Crystal	System	Theory	Remark	Result
an isolated pair of neutral Ca and Os atoms	lowest electronic state found, spin-unrestricted	scalar-relativistic r2SCAN	-	number of unpaired electrons (nα − nβ) at r = 1.3 Å 0.00; number of unpaired electrons (nα − nβ) at r = 1.4 Å 0.00; number of unpaired electrons (nα − nβ) at r = 1.5 Å 0.00; number of unpaired electrons (nα − nβ) at r = 1.6 Å 0.00; number of unpaired electrons (nα − nβ) at r = 1.8 Å 2; number of unpaired electrons (nα − nβ) at r = 2 Å 2
isolated neutral H–In atom pair	lowest-energy spin-unrestricted solution found	scalar-relativistic MP2	unlike r2SCAN's	number of unpaired electrons (nα − nβ) at r = 0.8 Å 0.00
an isolated pair of neutral Pd and Xe atoms	lowest electronic state found, spin-unrestricted	scalar-relativistic r2SCAN	spin-contaminated, so the true ground state's may differ	number of unpaired electrons (nα − nβ) at r = 0.7 Å 0.00; number of unpaired electrons (nα − nβ) at r = 0.9 Å 0.00
isolated neutral Xe–W atom pair	lowest-energy spin-unrestricted solution found	scalar-relativistic Hartree-Fock	unlike r2SCAN's	number of unpaired electrons (nα − nβ) at r = 0.6 Å 2; number of unpaired electrons (nα − nβ) at r = 1.3 Å 4; number of unpaired electrons (nα − nβ) at r = 1.4 Å 4; number of unpaired electrons (nα − nβ) at r = 2 Å 6
isolated neutral Tc–Os atom pair	lowest-energy spin-unrestricted solution found	scalar-relativistic r2SCAN	-	number of unpaired electrons (nα − nβ) at r = 1 Å 3; number of unpaired electrons (nα − nβ) at r = 1.1 Å 3; number of unpaired electrons (nα − nβ) at r = 1.2 Å 3; number of unpaired electrons (nα − nβ) at r = 1.3 Å 3; number of unpaired electrons (nα − nβ) at r = 1.4 Å 3; number of unpaired electrons (nα − nβ) at r = 1.5 Å 3
isolated neutral Ni–Sn atom pair	lowest-energy spin-unrestricted solution found	scalar-relativistic MP2	unlike r2SCAN's	number of unpaired electrons (nα − nβ) at r = 1.4 Å 0.00
isolated neutral Na–Tc atom pair	lowest-energy spin-unrestricted solution found	scalar-relativistic Hartree-Fock	unlike r2SCAN's	number of unpaired electrons (nα − nβ) at r = 0.25 Å 2; number of unpaired electrons (nα − nβ) at r = 0.3 Å 2; number of unpaired electrons (nα − nβ) at r = 0.35 Å 2; number of unpaired electrons (nα − nβ) at r = 0.4 Å 2; number of unpaired electrons (nα − nβ) at r = 1.6 Å 4
isolated neutral As–Ag atom pair	lowest-energy spin-unrestricted solution found	scalar-relativistic ωB97M-V	the basis may hold a barely bound electron too tightly; unlike r2SCAN's	number of unpaired electrons (nα − nβ) at r = 0.35 Å 2
isolated neutral Cu–Sn atom pair	lowest-energy spin-unrestricted solution found	scalar-relativistic MP2	unlike r2SCAN's	number of unpaired electrons (nα − nβ) at r = 1.6 Å 3
isolated neutral He–In atom pair	lowest-energy spin-unrestricted solution found	scalar-relativistic r2SCAN	-	number of unpaired electrons (nα − nβ) at r = 2.2 Å 1; number of unpaired electrons (nα − nβ) at r = 2.4 Å 1; number of unpaired electrons (nα − nβ) at r = 2.6 Å 1; number of unpaired electrons (nα − nβ) at r = 2.8 Å 1
isolated neutral Ca–Sc atom pair	lowest-energy spin-unrestricted solution found	scalar-relativistic MP2	unlike r2SCAN's	number of unpaired electrons (nα − nβ) at r = 1.8 Å 1; number of unpaired electrons (nα − nβ) at r = 2.4 Å 1; number of unpaired electrons (nα − nβ) at r = 2.6 Å 3
an isolated pair of neutral Al and Zr atoms	lowest electronic state found, spin-unrestricted	scalar-relativistic MP2	unlike r2SCAN's	number of unpaired electrons (nα − nβ) at r = 1.1 Å 1
isolated neutral S–Ag atom pair	lowest-energy spin-unrestricted solution found	scalar-relativistic r2SCAN	-	number of unpaired electrons (nα − nβ) at r = 1.2 Å 1; number of unpaired electrons (nα − nβ) at r = 1.3 Å 1; number of unpaired electrons (nα − nβ) at r = 1.4 Å 1; number of unpaired electrons (nα − nβ) at r = 1.5 Å 1; number of unpaired electrons (nα − nβ) at r = 1.6 Å 1; number of unpaired electrons (nα − nβ) at r = 1.8 Å 1
isolated neutral Ti–Y atom pair	lowest-energy spin-unrestricted solution found	scalar-relativistic ωB97M-V	unlike r2SCAN's	number of unpaired electrons (nα − nβ) at r = 0.3 Å 1; number of unpaired electrons (nα − nβ) at r = 1.4 Å 1; number of unpaired electrons (nα − nβ) at r = 2 Å 1; number of unpaired electrons (nα − nβ) at r = 2.2 Å 1
isolated neutral N–Mg atom pair	lowest-energy spin-unrestricted solution found	scalar-relativistic r2SCAN	-	number of unpaired electrons (nα − nβ) at r = 0.07 Å 1; number of unpaired electrons (nα − nβ) at r = 0.1 Å 1; number of unpaired electrons (nα − nβ) at r = 0.125 Å 1; number of unpaired electrons (nα − nβ) at r = 0.15 Å 1; number of unpaired electrons (nα − nβ) at r = 0.2 Å 1; number of unpaired electrons (nα − nβ) at r = 0.25 Å 1
isolated neutral Ca–La atom pair	lowest-energy spin-unrestricted solution found	scalar-relativistic r2SCAN	-	number of unpaired electrons (nα − nβ) at r = 1.4 Å 5; number of unpaired electrons (nα − nβ) at r = 1.5 Å 3; number of unpaired electrons (nα − nβ) at r = 1.6 Å 3; number of unpaired electrons (nα − nβ) at r = 1.8 Å 3; number of unpaired electrons (nα − nβ) at r = 2 Å 3; number of unpaired electrons (nα − nβ) at r = 2.2 Å 3
isolated neutral Zr–Nb atom pair	lowest-energy spin-unrestricted solution found	scalar-relativistic PBE0	unlike r2SCAN's	number of unpaired electrons (nα − nβ) at r = 0.35 Å 3; number of unpaired electrons (nα − nβ) at r = 1.8 Å 3
isolated neutral Mn–Sb atom pair	lowest-energy spin-unrestricted solution found	scalar-relativistic r2SCAN	spin-contaminated, so the true ground state's may differ	number of unpaired electrons (nα − nβ) at r = 0.3 Å 0.00; number of unpaired electrons (nα − nβ) at r = 0.35 Å 0.00; number of unpaired electrons (nα − nβ) at r = 0.4 Å 2; number of unpaired electrons (nα − nβ) at r = 1.8 Å 4; number of unpaired electrons (nα − nβ) at r = 2 Å 4; number of unpaired electrons (nα − nβ) at r = 2.2 Å 4
isolated neutral S–Te atom pair	lowest-energy spin-unrestricted solution found	scalar-relativistic r2SCAN	-	number of unpaired electrons (nα − nβ) at r = 0.25 Å 0.00; number of unpaired electrons (nα − nβ) at r = 0.3 Å 2; number of unpaired electrons (nα − nβ) at r = 0.45 Å 2; number of unpaired electrons (nα − nβ) at r = 0.5 Å 4; number of unpaired electrons (nα − nβ) at r = 0.6 Å 2; number of unpaired electrons (nα − nβ) at r = 0.7 Å 2
isolated neutral O–Rh atom pair	lowest-energy spin-unrestricted solution found	scalar-relativistic r2SCAN	-	number of unpaired electrons (nα − nβ) at r = 0.15 Å 3; number of unpaired electrons (nα − nβ) at r = 0.2 Å 3; number of unpaired electrons (nα − nβ) at r = 0.25 Å 3; number of unpaired electrons (nα − nβ) at r = 0.3 Å 3; number of unpaired electrons (nα − nβ) at r = 0.35 Å 3; number of unpaired electrons (nα − nβ) at r = 0.4 Å 3
isolated neutral V–Cu atom pair	lowest-energy spin-unrestricted solution found	scalar-relativistic CCSD(T)	unlike r2SCAN's	number of unpaired electrons (nα − nβ) at r = 0.5 Å 0.00
an isolated pair of neutral Zn and In atoms	lowest electronic state found, spin-unrestricted	scalar-relativistic r2SCAN	-	number of unpaired electrons (nα − nβ) at r = 1.3 Å 3; number of unpaired electrons (nα − nβ) at r = 1.4 Å 3; number of unpaired electrons (nα − nβ) at r = 1.5 Å 3; number of unpaired electrons (nα − nβ) at r = 1.6 Å 1; number of unpaired electrons (nα − nβ) at r = 1.8 Å 1; number of unpaired electrons (nα − nβ) at r = 2 Å 1
isolated neutral Na–Os atom pair	lowest-energy spin-unrestricted solution found	scalar-relativistic r2SCAN	-	number of unpaired electrons (nα − nβ) at r = 1.2 Å 1; number of unpaired electrons (nα − nβ) at r = 1.3 Å 1; number of unpaired electrons (nα − nβ) at r = 1.4 Å 1; number of unpaired electrons (nα − nβ) at r = 1.5 Å 1; number of unpaired electrons (nα − nβ) at r = 1.6 Å 1; number of unpaired electrons (nα − nβ) at r = 1.8 Å 3
an isolated pair of neutral Cs and Ta atoms	lowest electronic state found, spin-unrestricted	scalar-relativistic r2SCAN	-	number of unpaired electrons (nα − nβ) at r = 2.8 Å 4